reaction Cu(P(CH3)3)(Cp)* → Cu(cyclo[CCHCHCHCH])(P(CH3)3)* + H* on Al-terminated θ-CuAl2(001) precovered with 3.3 (Cp) per nm², lateral cell area: 1.83 nm²; rev-vdW-DF2 (remark: this method missed its lab check on clean surfaces' barriers; the surface itself rearranges; the layer rearranges into a higher form than its reference, and a lower one may exist; the search may have missed a lower arrangement of the layer; any barrier to entering the layer is left out); transition-state energy referenced to the vapor-phase reactant 0.28 eV